Calculated properties

Task: estimate the r2SCAN meta-GGA result for Ca6O5F in C2/m.
Answer: electrons per atom (filled shells, O 2p) 5.4, band centre from the Fermi level (filled shells, O 2p) -6.05 eV, electrons per atom (filled shells, F 2p) 5.8 and band centre from the Fermi level (filled shells, F 2p) -10.06 eV

Q: What does r2SCAN+rVV10 give for C<sub>10</sub>H<sub>8</sub>CuN<sub>2</sub>O<sub>6</sub>V<sub>2</sub> in P-1?
A: The electrons per atom (filled shells, V 3d) is 3.0, the band centre from the valence band top (filled shells, V 3d) is -3.91 eV, the electrons per atom (filled shells, C 2p) is 2.8, the band centre from the valence band top (filled shells, C 2p) is -5.30 eV, the electrons per atom (filled shells, O 2p) is 4.8 and the band centre from the valence band top (filled shells, O 2p) is -3.00 eV.

Q: What does r2SCAN+rVV10 give for Gd4CoAt5 in P-1?
A: The electrons per atom (filled shells, Gd 5d) is 2.1, the band centre from the Fermi level (filled shells, Gd 5d) is -2.48 eV, the electrons per atom (filled shells, Gd 4f) is 7.1, the band centre from the Fermi level (filled shells, Gd 4f) is -5.91 eV, the electrons per atom (filled shells, Co 3d) is 7.8 and the band centre from the Fermi level (filled shells, Co 3d) is -2.08 eV.

Task: estimate the r2SCAN+rVV10 result for C<sub>10</sub>H<sub>22</sub>N<sub>4</sub>O<sub>10</sub> in C2.
Answer: electrons per atom (filled shells, N 2p) 4.3 and band centre from the valence band top (filled shells, N 2p) -6.86 eV

Task: estimate the r2SCAN meta-GGA result for AlCu<sub>7</sub>La<sub>2</sub> in P-4m2.
Answer: electrons per atom (filled shells, La 5d) 2.4, band centre from the Fermi level (filled shells, La 5d) -2.48 eV, electrons per atom (filled shells, La 4f) 0.2, band centre from the Fermi level (filled shells, La 4f) -1.93 eV, electrons per atom (filled shells, Cu 3d) 9.7 and band centre from the Fermi level (filled shells, Cu 3d) -3.16 eV

Q: What does r2SCAN meta-GGA give for MgAg2 in Cmcm?
A: The electrons per atom (filled shells, Ag 4d) is 9.9 and the band centre from the Fermi level (filled shells, Ag 4d) is -5.13 eV.

Q: What does r2SCAN meta-GGA give for Ru<sub>2</sub>YAs<sub>2</sub> in I4/mmm?
A: The electrons per atom (filled shells, As 4p) is 3.4 and the band centre from the Fermi level (filled shells, As 4p) is -5.24 eV.

Task: estimate the r2SCAN meta-GGA result for Sr3CaZn4 in P4/mmm.
Answer: electrons per atom (filled shells, Zn 3d) 10 and band centre from the Fermi level (filled shells, Zn 3d) -7.18 eV

Task: estimate the r2SCAN+U result for Al<sub>2</sub>FeLi<sub>3</sub>O<sub>6</sub> in C2/m.
Answer: electrons per atom (filled shells, Fe 3d) 5.7, band centre from the valence band top (filled shells, Fe 3d) -5.63 eV, electrons per atom (filled shells, Al 3p) 0.7, band centre from the valence band top (filled shells, Al 3p) -4.12 eV, electrons per atom (filled shells, O 2p) 5.2 and band centre from the valence band top (filled shells, O 2p) -2.82 eV

Q: What does r2SCAN+U give for Ni<sub>3</sub>TlRb<sub>4</sub>F<sub>12</sub> in Im-3m?
A: The electrons per atom (filled shells, Rb 4p) is 6.0, the band centre from the valence band top (filled shells, Rb 4p) is -9.67 eV, the electrons per atom (filled shells, Tl 6s) is 1.2, the band centre from the valence band top (filled shells, Tl 6s) is -3.92 eV, the electrons per atom (filled shells, Tl 6p) is 0.5 and the band centre from the valence band top (filled shells, Tl 6p) is -6.07 eV.

Q: What does r2SCAN meta-GGA give for Ti<sub>4</sub>Rb<sub>2</sub>H<sub>3</sub>F<sub>21</sub> in P-1?
A: The electrons per atom (filled shells, Rb 4p) is 6.0, the band centre from the valence band top (filled shells, Rb 4p) is -5.79 eV, the electrons per atom (filled shells, Ti 3d) is 1.7, the band centre from the valence band top (filled shells, Ti 3d) is -2.56 eV, the electrons per atom (filled shells, H 1s) is 0.2 and the band centre from the valence band top (filled shells, H 1s) is -4.59 eV.

Q: What does r2SCAN meta-GGA give for Y2Ru3Si5 in P4/mnc?
A: The electrons per atom (filled shells, Y 4d) is 2.3, the band centre from the Fermi level (filled shells, Y 4d) is -2.87 eV, the electrons per atom (filled shells, Ru 4d) is 7.5, the band centre from the Fermi level (filled shells, Ru 4d) is -2.92 eV, the electrons per atom (filled shells, Si 3p) is 2.7 and the band centre from the Fermi level (filled shells, Si 3p) is -3.94 eV.